Computed values

hexagonal AlTa in P63/mmc, hexagonal, neutral Ta interstitial, 36-atom cell, Ta-rich by hybrid DFT (HSE06) (remark: doubtful: it includes the strain energy of another functional's geometry) => formation energy 4.1 eV
Mg2Y3 in P4/mmm by MEAM (force field) => lowest zone-center optical phonon frequency (negative if imaginary) 45.73 1/cm
orthorhombic PdS2 in Pbca, orthorhombic by DFT (r2SCAN) (remark: doubtful: it includes the strain energy of another functional's geometry) => formation energy -0.4 eV atom⁻¹ [lab value: formation enthalpy = -81.2 kJ/mol, or -0.281 eV/atom (298 K)]
CuAgBiF8 in Cm by SCAN+rVV10 (remark: doubtful: it includes the strain energy of another functional's geometry) => mixing enthalpy with respect to C2/m Ag2BiF8 and C2/m Cu2BiF8 14.87 meV atom⁻¹